Relaxed structures from a DFT study of these cases:
- HfCl4 adsorbed on a full inhibitor layer of 1-hexyne (bound by BuCCH + OH* → C6H9* + H2O; 5.0 per nm²) on amorphous HfO2 with 6.7 OH per nm²
- the reaction O-H* + HfCl4 → O-HfCl3* + HCl at a full inhibitor layer of 1-hexyne (bound by BuCCH + OH* → C6H9* + H2O; 5.0 per nm²) on amorphous HfO2 with 6.7 OH per nm²
- the reaction HfCl4 → HfCl3* + Cl* at a full inhibitor layer of 1-hexyne (bound by BuCCH + OH* → C6H9* + H2O; 5.0 per nm²) on amorphous HfO2 with 6.7 OH per nm²
- HfCl4 adsorbed on a full inhibitor layer of 1-hexyne (bound by BuCCH + OH* → C6H9* + H2O; 5.0 per nm²), less one molecule per cell, on amorphous HfO2 with 6.7 OH per nm²
- the reaction O-H* + HfCl4 → O-HfCl3* + HCl at a full inhibitor layer of 1-hexyne (bound by BuCCH + OH* → C6H9* + H2O; 5.0 per nm²), less one molecule per cell, on amorphous HfO2 with 6.7 OH per nm²
- the reaction HfCl4 → HfCl3* + Cl* at a full inhibitor layer of 1-hexyne (bound by BuCCH + OH* → C6H9* + H2O; 5.0 per nm²), less one molecule per cell, on amorphous HfO2 with 6.7 OH per nm²

They can include metastable forms and reference structures, such as a clean host or a free molecule. Learned potentials proposed many of the starting structures, and made any amorphous part.

A slab (C36Cl4H62Hf29O57), relaxed in r2SCAN+rVV10 with the first 49 atoms held:
188
Lattice="11.0452 0 0 -0.3012 10.8186 0 0 0 32.5" pbc="T T F"
H 3.936 6.808 6
O 4.147 7.473 6.655
H 0.503 1.544 7.021
H 2.618 3.776 7.005
O 1.034 0.885 7.479
O 1.971 3.436 7.627
H 6.892 8.544 7.691
O 1.544 9.102 7.87
O 9.528 8.735 8.066
Hf 3.057 7.979 8.209
H 4.377 10.627 8.22
O 2.018 6.307 8.3
O 4.565 9.685 8.312
O 6.901 8.257 8.61
Hf -0.088 9.996 8.559
O 10.165 4.413 8.75
Hf 2.333 1.742 8.914
O 4.261 1.958 8.916
Hf 1.026 4.792 8.981
H 6.879 6.044 8.958
O 9.872 0.572 9.287
O 6.962 5.309 9.578
O 7.571 2.533 9.751
Hf 8.725 8.243 9.782
O 1.72 0.124 9.932
Hf 5.617 9.168 10.042
O 1.548 3.061 10.13
Hf 8.717 4.309 10.109
O 3.958 7.954 10.117
Hf 5.618 2.347 10.356
O 9.403 6.454 10.389
O 10.53 9.066 10.431
O 5.564 0.263 10.567
Hf 8.797 1.012 10.78
O 7.66 9.826 10.836
O 0.983 5.385 10.872
O 5.046 4.194 10.951
O 6.887 7.56 10.973
O 9.74 2.813 11.216
Hf 6.206 5.764 11.69
O 1.466 8.172 11.661
Hf 0.733 10.249 11.7
Hf -0.152 6.857 11.828
Hf 0.517 3.438 11.92
O 7.726 4.499 11.956
O 4.279 2.079 12.061
O 6.846 1.814 12.203
Hf 3.387 7.977 12.179
O 5.192 9.052 12.168
O 9.967 0.189 12.261
O 1.005 1.499 12.349
O 4.185 6.126 12.359
O 2.795 10.18 12.538
Hf 5.143 0.292 12.636
O 10.283 5.038 12.594
Hf 7.377 8.702 12.738
Hf 4.051 3.945 12.818
O 9.4 8.1 12.774
O 2.085 4.045 13.174
O 6.753 6.892 13.468
O 6.688 10.468 13.475
Hf 7.48 3.165 13.58
O 5.803 4.338 13.632
O 0.431 9.922 13.715
O 0.385 6.868 13.921
Hf 10.795 1.083 13.992
O -0.034 3.165 14.209
O 8.868 1.775 14.275
O 2.964 8.095 14.257
O 4.436 0.058 14.554
Hf 10.241 5.15 14.581
Hf 10.134 8.615 14.729
O 3.881 2.809 14.822
O 8.285 4.72 14.831
O 7.924 8.766 14.832
Hf 2.217 10.07 14.764
O 6.525 1.904 14.983
H 5.733 4.964 15.034
Hf 7.906 0.166 15.121
O 1.578 1.237 15.077
Hf 1.897 3.352 15.131
O 3.203 5.253 15.299
Hf 7.465 6.691 15.354
Hf 1.87 6.828 15.425
O 9.609 10.536 15.367
O 9.479 6.846 15.609
O 0.75 5.039 15.826
O 0.895 8.647 15.835
Hf 4.877 1.468 15.919
O 5.849 5.445 15.933
O 6.57 0.048 16.68
C 3.011 10.577 16.91
H 10.645 2.13 17.065
Hf 4.21 4.943 17.054
H 6.145 9.985 17.075
C 6.919 7.696 17.288
C 2.519 3.379 17.395
C 2.929 6.758 17.54
C 5.387 2.922 17.618
H 10.364 10.476 17.653
H 9.211 1.624 17.939
C 10.297 1.759 18.037
C 3.589 10.755 17.98
C 2.095 7.481 18.081
H 1.018 0.538 18.238
C 10.98 0.439 18.344
C 1.842 3.18 18.397
H 8.389 4.568 18.448
C 6.862 8.118 18.436
C 6.079 3.191 18.595
H 1.396 9.355 18.589
H 10.197 3.786 18.748
H 0.2 8.087 18.734
C 1.256 8.319 18.906
H 7.092 5.592 19.02
C 10.548 2.819 19.105
H 5.562 0.324 19.172
C 4.454 5.459 19.243
C 4.518 0.012 19.288
C 7.773 4.795 19.323
H 10.758 0.113 19.364
H 10.409 5.846 19.368
C 0.975 2.97 19.529
H 9.2 7.114 19.487
H 7.4 10.588 19.644
C 6.946 3.558 19.685
H 4.237 9.811 19.692
C 6.855 8.502 19.834
H 8.762 9.503 19.807
H 3.777 1.949 19.862
H 7.606 2.71 19.914
H 9.983 2.569 20.009
C 9.673 6.299 20.039
H 1.298 2.091 20.094
H 1.077 3.829 20.203
H 5.83 8.697 20.165
C 7.751 9.697 20.179
C 3.806 0.936 20.274
H 2.769 0.599 20.376
H 7.178 7.637 20.426
C 1.621 8.15 20.389
C 8.635 5.279 20.479
C 4.354 5.599 20.457
H 2.691 8.352 20.514
H 6.341 3.76 20.576
H 1.484 7.102 20.678
H 9.141 4.422 20.946
H 10.209 6.72 20.891
H 0.934 10.097 20.987
H 7.975 5.712 21.242
H 10.79 8.833 21.198
C 0.813 9.056 21.306
C 4.469 0.947 21.643
H 8.495 1.263 21.608
H 5.483 1.355 21.552
H 9.944 0.263 21.712
C 7.785 9.954 21.679
C 4.198 5.757 21.896
H 4.569 7.881 21.986
H 4.285 10.734 22.001
C 8.911 0.358 22.058
H 3.129 5.841 22.139
H 6.76 10.071 22.051
H 8.188 9.066 22.182
H 3.507 2.775 22.29
H 5.993 6.898 22.262
H 4.552 4.859 22.419
C 4.923 6.972 22.486
C 3.665 1.755 22.652
H 2.68 1.307 22.808
C 1.229 8.915 22.764
Cl 10.943 3.362 22.948
H 2.281 9.186 22.896
H 8.935 0.508 23.14
H 1.109 7.883 23.106
Cl 7.114 3.54 23.43
H 0.633 9.554 23.419
H 4.163 1.813 23.622
Cl 9.258 6.677 23.785
Hf 9.177 4.384 24.027
C 4.726 7.101 23.989
H 4.994 9.249 24.112
H 3.653 7.132 24.212
H 6.479 8.327 24.344
H 5.113 6.201 24.482
C 5.407 8.338 24.557
H 5.28 8.41 25.638
Cl 9.439 3.937 26.264

A slab (C36Cl4H62Hf29O57), relaxed in r2SCAN+rVV10 with the first 49 atoms held:
188
Lattice="11.0452 0 0 -0.3012 10.8186 0 0 0 32.5" pbc="T T F"
H 3.936 6.808 6
O 4.147 7.473 6.655
H 0.503 1.544 7.021
H 2.618 3.776 7.005
O 1.034 0.885 7.479
O 1.971 3.436 7.627
H 6.892 8.544 7.691
O 1.544 9.102 7.869
O 9.528 8.735 8.066
Hf 3.057 7.979 8.209
H 4.377 10.627 8.22
O 2.018 6.307 8.3
O 4.565 9.685 8.312
O 6.901 8.257 8.61
Hf -0.088 9.996 8.559
O 10.165 4.413 8.75
Hf 2.333 1.742 8.914
O 4.261 1.958 8.916
Hf 1.026 4.792 8.981
H 6.879 6.044 8.958
O 9.872 0.572 9.287
O 6.962 5.309 9.578
O 7.571 2.533 9.751
Hf 8.725 8.243 9.782
O 1.72 0.124 9.932
Hf 5.617 9.168 10.042
O 1.548 3.061 10.13
Hf 8.717 4.309 10.109
O 3.958 7.954 10.117
Hf 5.618 2.347 10.356
O 9.403 6.454 10.389
O 10.53 9.066 10.431
O 5.564 0.263 10.567
Hf 8.797 1.012 10.78
O 7.66 9.826 10.836
O 0.983 5.385 10.872
O 5.046 4.194 10.951
O 6.887 7.56 10.973
O 9.74 2.813 11.216
Hf 6.206 5.764 11.69
O 1.466 8.172 11.661
Hf 0.733 10.249 11.7
Hf -0.152 6.857 11.828
Hf 0.517 3.438 11.92
O 7.726 4.499 11.956
O 4.279 2.079 12.061
O 6.846 1.814 12.203
Hf 3.387 7.977 12.179
O 5.192 9.052 12.168
O 9.968 0.186 12.256
O 1.003 1.5 12.349
O 4.181 6.122 12.36
O 2.795 10.181 12.535
Hf 5.146 0.292 12.639
O 10.282 5.036 12.588
Hf 7.375 8.705 12.745
Hf 4.051 3.945 12.818
O 9.398 8.099 12.776
O 2.085 4.041 13.187
O 6.749 6.891 13.468
O 6.684 10.47 13.497
Hf 7.475 3.156 13.581
O 5.8 4.326 13.634
O 0.427 9.926 13.712
O 0.393 6.865 13.91
Hf 10.784 1.08 13.989
O -0.041 3.161 14.208
O 8.852 1.755 14.261
O 2.978 8.107 14.253
O 4.423 0.091 14.548
Hf 10.249 5.145 14.571
Hf 10.135 8.616 14.729
O 8.294 4.706 14.82
O 7.926 8.763 14.836
Hf 2.216 10.076 14.753
O 3.875 2.809 14.858
O 6.514 1.912 15.02
O 1.56 1.241 15.08
Hf 1.899 3.346 15.138
H 5.748 4.919 15.06
Hf 7.9 0.161 15.15
O 3.235 5.273 15.321
Hf 7.475 6.663 15.346
Hf 1.881 6.824 15.404
O 9.613 10.534 15.381
O 9.487 6.836 15.595
O 0.771 5.04 15.802
O 0.901 8.646 15.816
Hf 4.865 1.455 15.959
O 5.884 5.394 15.954
O 6.19 10.815 16.661
H 8.016 2.344 16.779
C 2.992 10.549 16.903
H 10.24 3.468 17.008
H 6.044 9.929 17.032
Hf 4.229 4.977 17.089
H 9.266 1.156 17.296
C 6.975 7.644 17.285
C 2.572 3.416 17.444
C 8.704 2.056 17.576
C 2.876 6.741 17.557
C 5.283 2.897 17.746
H 0.323 1.126 17.939
C 1.732 2.666 17.93
C 9.647 3.203 17.891
C 1.872 7.295 18.002
C 3.47 10.423 18.026
H 9.06 4.095 18.137
H 8.088 1.8 18.44
H -0.178 7.526 18.374
C 7.037 8.067 18.431
C 0.689 1.922 18.6
H 0.793 8.972 18.596
C 0.786 7.886 18.755
C 5.594 2.931 18.936
C 10.596 2.868 19.033
C 4.552 5.654 19.232
H -0.003 3.779 19.437
C 3.941 10.168 19.372
H 1.125 1.419 19.469
H 4.033 9.077 19.484
H 4.951 10.581 19.499
H 7.361 10.617 19.49
H 8.872 9.741 19.598
H 10.04 2.392 19.846
C 7.123 8.495 19.81
C 7.87 9.813 20.035
H 8.052 3.374 20.154
H 7.029 4.801 20.228
C 0.947 7.53 20.24
H 6.113 8.571 20.223
H 1.985 10.376 20.231
C 5.947 2.952 20.34
H 0.982 6.439 20.341
H 3.274 1.006 20.354
C 4.457 5.919 20.427
H 7.61 7.702 20.393
C 3 10.732 20.441
H 1.921 7.894 20.588
H 6.116 1.916 20.669
C 7.182 3.806 20.656
H 9.915 7.747 20.73
H 5.083 3.327 20.905
H -0.179 9.19 21.013
C -0.163 8.097 21.108
H 8.694 1.441 21.294
H 10.131 0.435 21.432
C 7.964 10.15 21.517
Cl 1.822 3.678 21.608
C 9.108 0.566 21.798
C 4.316 6.16 21.855
H 3.473 9.243 21.923
C 3.382 10.334 21.859
H 6.952 10.294 21.918
H 9.599 4.172 21.982
H 8.696 5.685 22.007
H 5.343 8.048 22.019
C 7.453 3.915 22.15
H 3.323 6.585 22.067
H 8.376 9.289 22.055
H 4.368 10.742 22.11
H 6.377 6.659 22.257
C 8.74 4.679 22.433
H 4.341 5.194 22.388
C 5.384 7.06 22.485
H 7.511 2.915 22.594
H 6.607 4.411 22.638
C -0.004 7.701 22.569
H 2.492 1.073 22.726
H -0.046 6.615 22.681
H 1.376 10.344 22.695
H 9.163 0.79 22.866
C 2.347 10.816 22.862
H 0.962 8.03 22.963
H 10.26 8.132 23.199
H 8.929 4.777 23.505
Hf 2.184 3.527 23.879
H 2.643 10.642 23.897
C 5.217 7.21 23.989
H 4.22 7.614 24.203
H 6.231 9.118 24.164
Cl 4.34 2.83 24.345
H 7.282 7.724 24.406
H 5.251 6.222 24.462
C 6.279 8.116 24.597
Cl 1.897 5.595 24.845
Cl 0.601 2.161 24.85
H 6.157 8.212 25.677

A slab (C36Cl4H62Hf29O57), relaxed in r2SCAN+rVV10 with the first 49 atoms held:
188
Lattice="11.0452 0 0 -0.3012 10.8186 0 0 0 32.5" pbc="T T F"
H 3.936 6.808 6
O 4.147 7.473 6.655
H 0.503 1.544 7.021
H 2.618 3.776 7.005
O 1.034 0.885 7.479
O 1.971 3.436 7.627
H 6.892 8.544 7.691
O 1.544 9.102 7.869
O 9.528 8.735 8.066
Hf 3.057 7.979 8.209
H 4.377 10.627 8.22
O 2.018 6.307 8.3
O 4.565 9.685 8.312
O 6.901 8.257 8.61
Hf -0.088 9.996 8.559
O 10.165 4.413 8.75
Hf 2.333 1.742 8.914
O 4.261 1.958 8.916
Hf 1.026 4.792 8.981
H 6.879 6.044 8.958
O 9.872 0.572 9.287
O 6.962 5.309 9.578
O 7.571 2.533 9.751
Hf 8.725 8.243 9.782
O 1.72 0.124 9.932
Hf 5.617 9.168 10.042
O 1.548 3.061 10.13
Hf 8.717 4.309 10.109
O 3.958 7.954 10.117
Hf 5.618 2.347 10.356
O 9.403 6.454 10.389
O 10.53 9.066 10.431
O 5.564 0.263 10.567
Hf 8.797 1.012 10.78
O 7.66 9.826 10.836
O 0.983 5.385 10.872
O 5.046 4.194 10.951
O 6.887 7.56 10.973
O 9.74 2.813 11.216
Hf 6.206 5.764 11.69
O 1.466 8.172 11.661
Hf 0.733 10.249 11.7
Hf -0.152 6.857 11.828
Hf 0.517 3.438 11.92
O 7.726 4.499 11.956
O 4.279 2.079 12.061
O 6.846 1.814 12.203
Hf 3.387 7.977 12.179
O 5.192 9.052 12.168
O 9.958 0.187 12.263
O 0.998 1.497 12.341
O 4.182 6.122 12.359
O 2.795 10.181 12.538
Hf 5.147 0.293 12.637
O 10.285 5.036 12.591
Hf 7.377 8.705 12.742
Hf 4.053 3.946 12.814
O 9.398 8.098 12.775
O 2.089 4.038 13.181
O 6.74 6.896 13.467
O 6.687 10.472 13.487
Hf 7.474 3.161 13.588
O 5.798 4.324 13.634
O 0.423 9.923 13.709
O 0.389 6.864 13.914
Hf 10.786 1.079 13.988
O -0.036 3.159 14.208
O 8.859 1.766 14.285
O 2.977 8.096 14.252
O 4.437 0.091 14.551
Hf 10.243 5.147 14.576
Hf 10.135 8.619 14.733
Hf 2.223 10.074 14.744
O 8.282 4.726 14.795
O 7.929 8.769 14.83
O 3.881 2.81 14.873
O 6.528 1.915 15.031
Hf 7.902 0.159 15.139
O 1.577 1.233 15.051
Hf 1.9 3.35 15.133
H 5.738 4.927 15.078
O 3.226 5.263 15.327
Hf 7.467 6.671 15.346
Hf 1.874 6.82 15.412
O 9.613 10.544 15.394
O 9.482 6.841 15.598
O 0.764 5.036 15.805
O 0.902 8.647 15.813
Hf 4.88 1.458 15.962
O 5.874 5.404 15.966
O 6.546 0.031 16.692
H 9.718 3.346 16.877
C 3 10.522 16.887
Hf 4.214 4.955 17.101
H 6.124 9.966 17.084
H -0.019 1.459 17.234
C 6.971 7.669 17.278
C 2.547 3.386 17.46
H 8.947 4.747 17.627
C 2.828 6.69 17.585
C 1.684 2.553 17.734
C 5.273 2.88 17.761
C 9.284 3.724 17.809
H 8.393 3.121 18.014
C 1.858 7.315 18.012
C 3.47 10.481 18.019
C 0.6 1.666 18.113
H 1.014 0.693 18.4
H -0.167 7.672 18.415
C 6.993 8.102 18.423
H 0.875 9.083 18.469
H 0.099 4.32 18.713
C 0.823 8.021 18.736
C 5.529 2.898 18.963
C 10.29 3.675 18.951
C 10.797 2.266 19.249
C 4.574 5.67 19.21
H 9.95 1.591 19.424
C 3.906 10.344 19.392
H 4.927 10.732 19.501
H 3.958 9.267 19.614
H 7.216 10.649 19.578
H 8.742 9.803 19.724
C 7.024 8.501 19.814
H 9.833 4.088 19.857
C 7.719 9.834 20.114
H 3.265 1.3 20.177
H 0.352 2.272 20.165
C 1.004 7.81 20.245
H 5.999 8.522 20.199
H 1.945 10.691 20.204
C 3.269 0.223 20.382
C 5.774 2.897 20.388
H 7.91 3.158 20.399
H 6.999 4.663 20.392
C 4.445 5.935 20.401
H 7.526 7.707 20.384
H 0.985 6.736 20.457
H 2.002 8.159 20.535
H 5.846 1.853 20.723
C 7.032 3.657 20.821
H 9.999 8.169 20.759
H -0.032 9.596 20.841
H 4.893 3.33 20.879
C -0.056 8.522 21.069
H 8.532 1.396 21.481
C 7.733 10.108 21.613
H 9.919 0.352 21.762
C 4.232 6.171 21.821
C 3.341 10.771 21.831
H 4.673 0.278 22.017
C 8.865 0.5 22.009
Cl 1.225 4.281 22.021
H 3.252 6.647 21.961
H 3.326 9.688 22.009
H 6.7 10.235 21.962
H 8.112 9.218 22.132
H 6.295 6.633 22.241
H 5.256 8.043 22.164
C 7.146 3.727 22.338
H 4.163 5.203 22.34
H 9.304 3.754 22.445
H 8.581 5.361 22.378
C 5.308 7.011 22.526
H 1.665 0.332 22.638
H 2.745 1.731 22.65
C 0.126 8.299 22.563
H 6.3 4.298 22.736
C 2.699 0.647 22.803
H 7.058 2.719 22.761
C 8.458 4.355 22.792
H 0.023 7.239 22.808
H 1.119 8.619 22.893
H 8.8 0.7 23.081
H 10.433 8.851 23.151
H 2.953 0.44 23.844
H 8.513 4.429 23.881
C 5.169 6.992 24.045
H 2.991 7.017 24.18
H 3.736 8.613 24.218
Hf 1.185 3.88 24.287
H 5.27 5.961 24.401
C 3.854 7.577 24.549
H 6.003 7.551 24.483
Cl -0.011 1.976 24.782
Cl 3.346 3.688 25.069
Cl 0.2 5.665 25.355
H 3.805 7.566 25.639

A slab (C36H62Hf28O57), relaxed in r2SCAN+rVV10 with the first 49 atoms held:
183
Lattice="11.0452 0 0 -0.3012 10.8186 0 0 0 32.5" pbc="T T F"
H 3.936 6.808 6
O 4.147 7.473 6.655
H 0.503 1.544 7.021
H 2.618 3.776 7.005
O 1.034 0.885 7.479
O 1.971 3.436 7.627
H 6.892 8.544 7.691
O 1.544 9.102 7.869
O 9.528 8.735 8.066
Hf 3.057 7.979 8.209
H 4.377 10.627 8.22
O 2.018 6.307 8.3
O 4.565 9.685 8.312
O 6.901 8.257 8.61
Hf -0.088 9.996 8.559
O 10.165 4.413 8.75
Hf 2.333 1.742 8.914
O 4.261 1.958 8.916
Hf 1.026 4.792 8.981
H 6.879 6.044 8.958
O 9.872 0.572 9.287
O 6.962 5.309 9.578
O 7.571 2.533 9.751
Hf 8.725 8.243 9.782
O 1.72 0.124 9.932
Hf 5.617 9.168 10.042
O 1.548 3.061 10.13
Hf 8.717 4.309 10.109
O 3.958 7.954 10.117
Hf 5.618 2.347 10.356
O 9.403 6.454 10.389
O 10.53 9.066 10.431
O 5.564 0.263 10.567
Hf 8.797 1.012 10.78
O 7.66 9.826 10.836
O 0.983 5.385 10.872
O 5.046 4.194 10.951
O 6.887 7.56 10.973
O 9.74 2.813 11.216
Hf 6.206 5.764 11.69
O 1.466 8.172 11.661
Hf 0.733 10.249 11.7
Hf -0.152 6.857 11.828
Hf 0.517 3.438 11.92
O 7.726 4.499 11.956
O 4.279 2.079 12.061
O 6.846 1.814 12.203
Hf 3.387 7.977 12.179
O 5.192 9.052 12.168
O 9.97 0.184 12.256
O 1.006 1.499 12.342
O 4.181 6.124 12.358
O 2.799 10.179 12.546
Hf 5.148 0.294 12.64
O 10.284 5.036 12.594
Hf 7.375 8.704 12.743
Hf 4.051 3.943 12.814
O 9.398 8.101 12.777
O 2.085 4.046 13.178
O 6.749 6.898 13.47
O 6.686 10.47 13.489
Hf 7.475 3.167 13.582
O 5.799 4.338 13.626
O 0.428 9.923 13.711
O 0.387 6.862 13.918
Hf 10.792 1.078 13.982
O -0.032 3.159 14.209
O 8.862 1.765 14.25
O 2.972 8.093 14.256
O 4.438 0.104 14.559
Hf 10.24 5.15 14.582
Hf 10.133 8.623 14.733
Hf 2.229 10.075 14.749
O 3.882 2.818 14.832
O 8.28 4.728 14.819
O 7.925 8.773 14.842
O 6.533 1.919 15.012
Hf 7.907 0.172 15.134
O 1.583 1.228 15.06
Hf 1.897 3.356 15.131
H 5.712 4.975 15.055
O 3.192 5.248 15.336
Hf 7.468 6.685 15.358
Hf 1.868 6.829 15.416
O 9.616 10.551 15.39
O 9.485 6.846 15.601
O 0.747 5.03 15.83
O 0.893 8.652 15.815
O 5.84 5.462 15.94
Hf 4.88 1.496 15.951
O 6.56 0.052 16.692
H 9.809 2.487 16.657
C 3.044 10.5 16.901
Hf 4.201 4.975 17.098
H 6.119 9.991 17.081
H 0.377 1.001 17.337
H 8.568 3.576 17.254
C 6.972 7.634 17.327
C 2.614 3.325 17.432
C 9.232 2.76 17.545
C 2.898 6.79 17.548
C 5.436 2.991 17.648
H 8.594 1.905 17.805
C 1.841 2.424 17.755
C 1.947 7.415 18.014
C 3.597 10.656 17.987
C 0.902 1.415 18.206
H 0.823 9.131 18.301
H 10.815 3.949 18.398
C 6.94 8.03 18.486
H 1.468 0.579 18.621
H -0.038 7.639 18.63
C 10.14 3.141 18.707
C 5.969 3.218 18.733
C 0.932 8.139 18.75
H 5.512 0.313 19.221
C 10.959 1.972 19.235
C 4.285 5.428 19.301
C 4.192 10.74 19.311
H 8.039 4.882 19.443
H 10.288 1.157 19.53
H 9.542 3.533 19.528
H 4.287 9.715 19.694
H 7.199 10.555 19.711
H 8.698 9.66 19.829
H 3.651 1.806 19.939
C 6.94 8.411 19.885
C 6.625 3.342 20.017
H 0.467 2.278 20.13
H 7.328 2.498 20.08
C 1.313 8.235 20.232
C 7.677 9.712 20.221
C 3.715 0.778 20.314
C 7.39 4.645 20.29
H 5.908 8.463 20.252
H 2.288 8.729 20.31
H 2.688 0.405 20.399
H 6.665 5.456 20.358
C 4.141 5.562 20.51
H 7.405 7.597 20.453
H 1.452 7.227 20.637
H 0.143 9.994 20.624
H 5.881 3.197 20.81
H 9.694 5.996 21.023
H 10.361 8.491 20.982
C 0.285 8.995 21.055
H 8.858 3.649 21.514
H 5.408 1.084 21.605
C 8.202 4.525 21.576
C 4.365 0.756 21.689
H 8.142 1.29 21.707
C 7.7 9.947 21.727
H 9.703 0.476 21.777
C 3.992 5.709 21.949
C 9.045 5.758 21.871
H 3.783 7.856 21.954
C 8.67 0.433 22.131
H 8.418 6.63 22.064
H 6.67 9.929 22.105
H 4.106 10.539 22.051
H 2.952 5.494 22.231
H 8.213 9.106 22.21
H 3.586 2.665 22.343
H 5.42 7.297 22.253
H 7.522 4.329 22.414
H 4.601 4.959 22.474
C 4.368 7.097 22.485
C 0.695 9.115 22.516
H 1.653 9.635 22.61
C 3.624 1.63 22.691
H 9.68 5.608 22.747
H 2.592 1.29 22.816
H 0.813 8.126 22.969
H -0.043 9.666 23.102
H 8.684 0.56 23.216
H 4.101 1.618 23.673
C 4.141 7.22 23.985
H 3.858 9.368 24.071
H 3.093 6.992 24.21
H 5.53 8.857 24.298
H 4.736 6.459 24.502
C 4.492 8.601 24.523
H 4.359 8.658 25.605

A slab (C36H62Hf28O57), relaxed in r2SCAN+rVV10 with the first 49 atoms held:
183
Lattice="11.0452 0 0 -0.3012 10.8186 0 0 0 32.5" pbc="T T F"
H 3.936 6.808 6
O 4.147 7.473 6.655
H 0.503 1.544 7.021
H 2.618 3.776 7.005
O 1.034 0.885 7.479
O 1.971 3.436 7.627
H 6.892 8.544 7.691
O 1.544 9.102 7.869
O 9.528 8.735 8.066
Hf 3.057 7.979 8.209
H 4.377 10.627 8.22
O 2.018 6.307 8.3
O 4.565 9.685 8.312
O 6.901 8.257 8.61
Hf -0.088 9.996 8.559
O 10.165 4.413 8.75
Hf 2.333 1.742 8.914
O 4.261 1.958 8.916
Hf 1.026 4.792 8.981
H 6.879 6.044 8.958
O 9.872 0.572 9.287
O 6.962 5.309 9.578
O 7.571 2.533 9.751
Hf 8.725 8.243 9.782
O 1.72 0.124 9.932
Hf 5.617 9.168 10.042
O 1.548 3.061 10.13
Hf 8.717 4.309 10.109
O 3.958 7.954 10.117
Hf 5.618 2.347 10.356
O 9.403 6.454 10.389
O 10.53 9.066 10.431
O 5.564 0.263 10.567
Hf 8.797 1.012 10.78
O 7.66 9.826 10.836
O 0.983 5.385 10.872
O 5.046 4.194 10.951
O 6.887 7.56 10.973
O 9.74 2.813 11.216
Hf 6.206 5.764 11.69
O 1.466 8.172 11.661
Hf 0.733 10.249 11.7
Hf -0.152 6.857 11.828
Hf 0.517 3.438 11.92
O 7.726 4.499 11.956
O 4.279 2.079 12.061
O 6.846 1.814 12.203
Hf 3.387 7.977 12.179
O 5.192 9.052 12.168
O 9.97 0.187 12.254
O 1.005 1.501 12.349
O 4.183 6.124 12.36
O 2.796 10.181 12.536
Hf 5.144 0.292 12.64
O 10.282 5.037 12.59
Hf 7.373 8.704 12.745
Hf 4.051 3.944 12.817
O 9.396 8.1 12.776
O 2.085 4.042 13.182
O 6.751 6.891 13.469
O 6.684 10.47 13.496
Hf 7.478 3.159 13.579
O 5.801 4.329 13.631
O 0.428 9.927 13.712
O 0.392 6.866 13.91
Hf 10.787 1.081 13.988
O -0.038 3.162 14.211
O 8.856 1.758 14.257
O 2.977 8.106 14.253
O 4.424 0.09 14.553
Hf 10.249 5.147 14.575
Hf 10.134 8.617 14.727
O 3.878 2.809 14.842
O 8.293 4.708 14.823
O 7.924 8.763 14.84
Hf 2.217 10.075 14.754
O 6.519 1.914 15.016
H 5.743 4.933 15.048
Hf 7.903 0.163 15.147
O 1.566 1.24 15.077
Hf 1.901 3.35 15.134
O 3.224 5.265 15.314
Hf 7.475 6.668 15.351
Hf 1.88 6.827 15.406
O 9.613 10.536 15.379
O 9.488 6.839 15.597
O 0.77 5.043 15.808
O 0.897 8.648 15.814
O 5.875 5.41 15.941
Hf 4.869 1.467 15.952
O 6.499 0 16.66
H 8.04 2.326 16.782
C 2.99 10.546 16.911
H 10.3 3.399 16.975
H 6.048 9.932 17.029
Hf 4.224 4.978 17.079
H 9.272 1.13 17.322
C 6.976 7.625 17.308
C 2.591 3.393 17.429
C 2.905 6.773 17.538
C 8.728 2.047 17.58
C 5.334 2.919 17.711
H 0.344 1.104 17.938
C 1.756 2.642 17.921
C 9.694 3.184 17.863
C 1.963 7.415 18
C 3.514 10.595 18.02
H 9.13 4.099 18.067
H 8.114 1.822 18.455
H -0.043 7.796 18.462
C 7.009 8.04 18.459
H 1.019 9.194 18.497
C 0.713 1.902 18.595
C 0.959 8.131 18.758
C 5.717 3.038 18.874
C 10.626 2.855 19.023
C 4.434 5.573 19.248
H 5.393 0.106 19.354
H 0.031 3.763 19.433
C 4.066 10.535 19.363
H 1.149 1.404 19.466
H 7.301 10.597 19.503
H 4.139 9.473 19.639
H 8.819 9.74 19.634
H 10.054 2.382 19.827
C 7.081 8.475 19.839
H 8.206 3.738 20.001
H 7.048 5.063 20.014
H 3.478 1.528 20.105
C 7.811 9.803 20.059
C 6.153 3.126 20.251
C 1.179 7.915 20.262
H 6.071 8.538 20.256
H 2.507 0.083 20.368
C 3.53 0.473 20.398
C 4.262 5.784 20.444
H 7.584 7.693 20.424
C 7.304 4.112 20.49
H 1.17 6.842 20.476
H 2.181 8.269 20.531
H 6.453 2.118 20.573
H 0.105 9.686 20.826
H 5.291 3.413 20.863
H 10.187 8.223 20.858
C 0.131 8.625 21.104
H 8.521 1.46 21.283
H 9.996 0.522 21.483
C 7.882 10.153 21.539
H 9.673 4.84 21.744
C 4.062 0.344 21.817
C 8.959 0.613 21.817
H 8.594 6.232 21.772
H 5.104 0.684 21.853
C 4.038 6.017 21.862
H 4.645 8.08 21.875
H 6.863 10.241 21.935
C 7.578 4.325 21.972
H 2.974 6.233 22.035
H 8.34 9.318 22.084
H 3.775 10.104 22.101
C 8.77 5.245 22.209
H 5.932 6.965 22.277
H 6.683 4.745 22.446
H 4.252 5.106 22.439
C 4.868 7.168 22.44
H 7.757 3.359 22.459
H 3.228 2.198 22.565
C 0.39 8.489 22.598
H 2.185 0.796 22.802
C 3.225 1.134 22.814
H 8.972 0.861 22.881
H 0.378 7.438 22.901
H 1.37 8.898 22.861
H 10.684 9.016 23.19
H 8.972 5.383 23.273
H 3.599 1.024 23.834
C 4.607 7.405 23.92
H 5.256 9.475 23.968
H 3.544 7.63 24.068
H 6.524 8.318 24.362
H 4.803 6.48 24.475
C 5.459 8.534 24.485
H 5.27 8.69 25.548
